Simulation summary

## La3GeTe2 (I4/mmm), (001) facet
r2SCAN results
surface energy: 0.30 J/m^2

## NdTaO4 (P21/c)
HSE06 results
remark: 4f levels left out
calculated E_g^dir: 5.36 eV

## Li12Cu10Te11 (P1)
DD-r2SCANH with spin-orbit coupling results
calculated band gap: 2.00 eV

## Cs3HfMo2(SO4)6 (P3)
r2SCAN+U results
remark: the magnetic order is undecided
maximum atomic magnetic moment μ_max: 1.80 Bohr magnetons
magnetization: 0.10 T
energetic preference for ferromagnetism over the lowest-lying alternative ordering: -0.3 meV per magnetic atom

## NaTi5O10 (P2/m)
r2SCAN results
remark: the magnetic order is undecided
maximum atomic magnetic moment μ_max: 0.32 Bohr magnetons
magnetization: 0.00 T
magnitude of the spin polarization at the Fermi level: 0.00 %
energetic preference for ferromagnetism over the lowest-lying alternative ordering: -2 meV per magnetic atom

## Zn3SeS2 (I-4m2), (100) surface
r2SCAN results
surface energy: 0.49 J/m^2

## Be8Ge8BiP15 (P1), (-221) facet
r2SCAN results
remark: may be polar
surface energy: 1.14 J/m^2

## Zr3Ir2Au3Cd (Cm)
r2SCAN results
calculated band gap: 0.00 eV

## Mg4ON2 (R3m)
r2SCAN+rVV10 results
G: 70 GPa
E: 175 GPa

## GeV2MoO10 (P21)
r2SCAN+U results
D_calc: 3.51 g/cm³
formation energy ΔE_cp relative to the most competing phases: 23 meV atom⁻¹

## WB2 (Pmmn), (110) facet
r2SCAN results
surface energy: 2.76 J/m^2

## Ba2LaReO6 (C2/m)
r2SCAN results
atomic volume: 15.9 A^3/atom